{"formula": "antimony–tungsten neutral-atom pair in isolation", "case": "lowest electronic state found, head-on collision, by centre-of-mass energy", "xc": "scalar-relativistic CCSD(T)", "remark": "not checked against measurements; lacks spin-orbit coupling, which matters here", "distance of closest approach (at 1 eV) [Å]": 1.993, "distance of closest approach (at 3 eV) [Å]": 1.916, "distance of closest approach (at 10 eV) [Å]": 1.757, "distance of closest approach (at 30 eV) [Å]": 1.540, "distance of closest approach (at 100 eV) [Å]": 1.253}